Computed values

* monoclinic hafnium(IV) oxide, substitutional lutetium on the hafnium site neighboring substitutional tantalum on the hafnium site, lowest-energy structure taken separately for each charge: HSE06 (remark: not checked against measurements) relaxation volume in charge state 0 1.4 Å^3, strain derivative of the formation energy in charge state 0 under tensile biaxial strain in the (001) plane -20 meV/%, strain coefficient of the formation energy for uniaxial stress along [100], tension positive, charge state q = 0 -9 meV/%
* wurtzite gallium mononitride in P6$_{3}$mc, #186, substitutional manganese on the gallium site neighboring substitutional zinc on the gallium site, lowest-energy structure taken separately for each charge: HSE06 (remark: not checked against measurements) relaxation volume of the defect with charge -1, electron chemical potential at the VBM 3.3 Å^3, relaxation volume for q = -1, E$_{F}$ at the CBM -2.8 Å^3, ∂E^f/∂ε$_{biax}$, (001) plane, tensile ε > 0, q = -1, E$_{F}$ = VBM -73 meV/%, dE_f/dε for uniaxial stress ∥ [100] (ε > 0 in tension, q = -1, E$_{F}$ = E$_{VBM}$, min. over orientations) -41 meV/%, strain coefficient of the formation energy (tension positive) for uniaxial loading along [100] with free lateral relaxation, most positive over orientations, charge -1, Fermi level at E$_{V}$ -17 meV/%
* theta-tantalum(III) nitride, substitutional phosphorus on the nitrogen site neighboring a vacancy on the nitrogen sublattice, in the most stable geometry along its diffusion pathway: RPBE (remark: a rival form or path lies close; a doubtful electronic state; not checked against measurements) relaxation volume 10.9 Å^3
* w-aluminium nitride, substitutional beryllium on the aluminum site neighboring an interstitial hydrogen atom, lowest-energy structure taken separately for each charge: DD-r2SCAN (remark: not checked against measurements) relaxation volume in charge state 0 0.1 Å^3, strain derivative of the formation energy in charge state 0 under tensile biaxial strain in the (001) plane 103 meV/%, strain coefficient of the formation energy for uniaxial stress along [100], tension positive, charge state q = 0 37 meV/%